Hf₃Ti₂In in Cmmm, orthorhombic was studied in r2SCAN, where its lowest Γ-point phonon frequency excluding acoustic modes (imaginary reported as negative) equals 98.41 cm-1.
Within PBEsol, Ba₂ZrTiN₄ in P4mm, tetragonal (+1.2% biaxial strain in the (001) plane) is found to have a lowest Γ-point phonon frequency excluding acoustic modes (imaginary reported as negative) of 78.77 cm-1.
ZnPd₂Cu in Fm3̄m, cubic (-1.6% biaxial strain in the (110) plane) was studied in r2SCAN, where its lowest Γ-point phonon frequency excluding acoustic modes (imaginary reported as negative) equals 156.2 cm-1.
SrCaLa4In2N2 in I4/mmm (+2.4% uniaxial strain along [110]) was studied in CHGNet 0.3.0 (machine-learned potential), where its lowest Γ-point phonon frequency excluding acoustic modes (imaginary reported as negative) equals -307.0 cm-1.
Cd₂Hg₂ZnSe₅ in R3m, rhombohedral (+2.4% biaxial strain in the (10-10) plane) was studied in PBEsol, where its lowest Γ-point phonon frequency excluding acoustic modes (imaginary reported as negative) equals 20.72 cm-1.
Within BEEF-vdW, Sr₂CaPbTe₄ in P2/m, monoclinic (+1.5% uniaxial strain along [001]) is found to have a lowest Γ-point phonon frequency excluding acoustic modes (imaginary reported as negative) of 36.88 cm-1.
Within PBEsol, Ba₄Hg in I4/m, tetragonal is found to have a lowest Γ-point phonon frequency excluding acoustic modes (imaginary reported as negative) of 45.27 cm-1.
Sc₃Cu₂Zn in P4/mmm, tetragonal (+1% uniaxial strain along [110], other dimensions held) was studied in r2SCAN, where its lowest Γ-point phonon frequency excluding acoustic modes (imaginary reported as negative) equals 101.0 cm-1.
Within PBEsol, chalcopyrite CuBSe₂ is found to have a lowest Γ-point phonon frequency excluding acoustic modes (imaginary reported as negative) of 74.76 cm-1.
LaPt₃Cu₂ in P6/mmm, hexagonal was studied in PBEsol, where its lowest Γ-point phonon frequency excluding acoustic modes (imaginary reported as negative) equals 33.62 cm-1 and its c-axis electron-phonon resistivity at 300 K equals 14.51 μΩ-cm.
Within LDA, MnTe₂ (manganese ditelluride) in P6₃/mmc, hexagonal (remark: not the ground state) is found to have a lowest Γ-point phonon frequency excluding acoustic modes (imaginary reported as negative) of 29.17 cm-1.
Y2SiS in P4/mmm (on the lattice of Y2SiSe) was studied in PET-OMAD-S (machine-learned potential), where its lowest Γ-point phonon frequency excluding acoustic modes (imaginary reported as negative) equals 103.8 cm-1.
CsLuSe₂ in P3̄m1, trigonal was studied in PBEsol, where its lowest Γ-point phonon frequency excluding acoustic modes (imaginary reported as negative) equals 44.19 cm-1, its average κ_L at 300 K equals 2.281 W/mK, its lattice thermal conductivity κ_⊥ (normal to c) at 300 K equals 2.649 W/mK, its κ_L,c(300 K) equals 1.546 W/mK and its lattice thermal conductivity (κ_xx + κ_yy + κ_zz)/3 at 300 K with one isotope per element equals 2.301 W/mK.
Within PBEsol, half-Heusler TiIrAs is found to have a lowest Γ-point phonon frequency excluding acoustic modes (imaginary reported as negative) of 204.9 cm-1, an average κ_L at 300 K of 26.26 W/mK, a lattice thermal conductivity (κ_xx + κ_yy + κ_zz)/3 at 300 K with one isotope per element of 26.67 W/mK and a signed birefringence (n_ε − n_ω) of 0.000.
BeCdGe₂P₄ in I4̄, tetragonal was studied in r2SCAN, where its lowest Γ-point phonon frequency excluding acoustic modes (imaginary reported as negative) equals 95.55 cm-1, its average κ_L at 300 K equals 20.60 W/mK, its lattice thermal conductivity κ_⊥ (normal to c) at 300 K equals 21.23 W/mK and its lattice thermal conductivity (κ_xx + κ_yy + κ_zz)/3 at 300 K with one isotope per element equals 22.30 W/mK.
BeMg₃S₂Se₂ in R3m, rhombohedral was studied in PBEsol, where its lowest Γ-point phonon frequency excluding acoustic modes (imaginary reported as negative) equals 40.14 cm-1, its relative permittivity ε_r (electronic contribution, averaged over directions) equals 4.788, its polarization-averaged long-wavelength refractive index equals 2.188 and its signed birefringence (n_ε − n_ω) equals -0.029.